Simulation summary

crystal  space group  system  method  remark  result  measured
vanadium disilicide (VSi₂)  I4/mmm  neutral Vac_Si, 27-atom supercell  r2SCAN  -  DOS within ~0.4 eV of E_F 0.523 states/eV per atom  -
orthorhombic BeSiN2  Pna21  B substituting for Be, 1 in 8  r2SCAN+D3(BJ)  doubtful: the cell isn't fully relaxed  calculated maximum bandgap in the neighbourhood of the Fermi energy 5.495 eV; calculated energy separation between the highest filled and lowest empty states 0.000 eV  -
B₃Nb₂VZr  Cm  -  HSE06  -  DOS within ~0.4 eV of E_F 0.361 states/eV per atom; G_H 110.9 GPa; VRH Young's modulus 276.5 GPa; maximum phonon frequency at Γ (simulation cell) 692.5 cm^-1; formation energy referenced to the C2/m phases of Nb₂V₂B₃ and Nb₂Zr₂B₃ 66.65 meV/atom; polycrystalline Poisson's ratio ν (Hill average) 0.247  -
HfS₄Se₂Sn₂  C2/m  2D sheet, 3 monolayers  HSE12s  -  calculated E_g (direct) 1.588 eV; direction-averaged hole mass m_h (harmonic mean) 0.262 mₑ  -
(0001) Au₃InSn₃ surface  R-3  t_film = 11.9 Å  r2SCAN+SOC  -  calculated VBM–CBM gap 0.00 eV  -
FrRbMnF5  Pmmm  -  r2SCAN0  -  calculated maximum bandgap in the neighbourhood of the Fermi energy 5.463 eV; calculated energy separation between the highest filled and lowest empty states 5.463 eV; max. atomic spin moment m_s 3.504 Bohr magnetons  -
CrSi2-type niobium digermanide  -  -  r2SCAN+SOC  doubtful: it includes the strain energy of another functional's geometry  ΔH_f -0.33 eV/atom  formation enthalpy = -87.1 kJ/mol (hexagonal, 298 K, derived from disproportionation temperature and thermodynamic data)
Si7C2Ge5  C2  Sn substituting for Si (site 4 of 4), 1 in 21  LDA  doubtful: it includes the strain energy of another functional's geometry  ΔE_sub 0.68 eV  -
(100) Ag₃CsSe₂ surface  C2/m  t_film = 7.6 Å  r2SCAN  -  conduction band minimum below the vacuum level 3.02 eV  -
Cu₄MgY  F-43m  Pt_Cu, 1/16 substitution  r2SCAN  -  ΔE_sub -1.52 eV  -
GaGe₇Ti₄  C2  Al_Ge (site 1 of 5), 1/28 substitution  r2SCAN  -  lattice parameter along the a axis 5.182 angstrom; b lattice parameter 5.184 angstrom; lattice constant c 14.48 angstrom; average distance from the dopant site to its 12 nearest neighbors 2.847 angstrom; relative change in mean atomic volume 0.023 %  -
(10-10) Au₃Bi₅Sb surface  P31m  t_film = 11.7 Å  r2SCAN  doubtful: it includes the strain energy of another functional's geometry  specific surface energy 0.41 J/m2  -
Sc2Te3  R-3c  (0001) surface, 13.2 Å film  LAK  -  conduction band minimum below the vacuum level 4.90 eV  -
(100) Co₂Si₂W surface  I4/mmm  t_film = 7.0 Å  HSE06  -  DOS within ~0.2 eV of E_F 0.428 states/eV per atom  -
Sc2HfIn3  P4/mmm  (101) surface, 9.2 Å film  r2SCAN+D3(BJ)-ATM  -  electron work function 3.62 eV  -
HfTaNb2Ni4Si8  I4mm  -  MACE-MPA-0 (machine-learned potential)  -  K_0 168 GPa  -
Au₂Y₃Zn  -  film, in (110) orientation,, ~13 Å thick, outermost Au replaced by Ag  PBEsol  -  electron work function 3.43 eV  -
FePt2Au  P4/mmm  -  r2SCAN  -  DOS within ~0.2 eV of E_F 0.499 states/eV per atom; average Fermi velocity 5.883 10⁵ m/s; spin polarization near the Fermi level -41.71 %; max. atomic spin moment m_s 3.396 Bohr magnetons  -
(11-20) ordered Cd₀.₅Hg₀.₅O surface  R-3m  t_film = 7.0 Å  HSE06  -  calculated VBM–CBM gap 2.38 eV  -
(110) Br₆Tl₂Zr surface  C2/m  t_film = 11.9 Å  HSE12  doubtful: the cells may differ in a second way, such as a distortion that only some of them made, so their differences needn't come from the stated change  calculated VBM–CBM gap 4.12 eV  -
Co₂NiSi₃  -  film, in (11-20) orientation,, slab thickness ca. 8 Å, Miller indices {110} referred to the underlying cubic lattice  HSE06  -  DOS within ~0.2 eV of E_F 0.381 states/eV per atom  -
CdF₈SiZn  Cm  -  PBEsol  -  ΔH_f -2.61 eV/atom  -
MnSiY  Pnma  neutral V_Y, 24-atom supercell  MGGAC  -  DOS within ~0.4 eV of E_F 0.549 states/eV per atom; spin polarization near the Fermi level 4.84 %; net spin magnetization integrated over the cell 0.569 Bohr magnetons; max. atomic spin moment m_s 4.005 Bohr magnetons  -
(110) AuGa₃Sc₄ surface  P4/mmm  t_film = 4.7 Å  PBEsol  -  specific surface energy 1.35 J/m2  -
(100) AgCu₆ surface  Immm  t_film = 3.9 Å  LDA  doubtful: it includes the strain energy of another functional's geometry  specific surface energy 2.30 J/m2  -
(10-10) ordered YPt₂In₀.₅Al₀.₅ surface  P-3m1  t_film = 7.7 Å  HSE06  doubtful: it includes the strain energy of another functional's geometry  specific surface energy 1.73 J/m2  -
(101) Ir₂V surface  I4₁/amd  t_film = 11.2 Å  vdW-DF2  -  DOS within ~0.2 eV of E_F 0.998 states/eV per atom; spin polarization near the Fermi level 0.88 %; max. atomic spin moment m_s 0.079 Bohr magnetons  -
CsI₃V  P6₃/mmc  neutral Vac_V, 30-site supercell, all Δμ = 0 relative to the elemental phases  HSE06  not the ground state  ΔE_f 3.26 eV  -
Au2Cu  P-62m  (10-10) surface, 6.5 Å film  PBEsol  -  specific surface energy 1.25 J/m2  -
ordered In₀.₅Ga₀.₅Se₀.₇₅Te₀.₂₅  Cm  neutral Se_Te, 48-atom supercell  r2SCAN+D3(BJ)  -  avg. 1NN radial relaxation around the defect (+ outward, − inward) -0.068 angstrom; maximum atomic displacement in the host lattice 0.087 angstrom  -
ordered ZnS₀.₂₅Se₀.₅Te₀.₂₅  Amm2  In_Zn (next to 2 Se and 2 Te), 1/16 substitution  HSE06  -  calculated maximum bandgap in the neighbourhood of the Fermi energy 1.419 eV; calculated energy separation between the highest filled and lowest empty states 0.000 eV  -
Pt₂RhZn  Cmmm  neutral V_Zn, 32-site supercell, all Δμ = 0 relative to the elemental phases  HSE06  doubtful: it includes the strain energy of another functional's geometry  ΔE_f 2.12 eV  -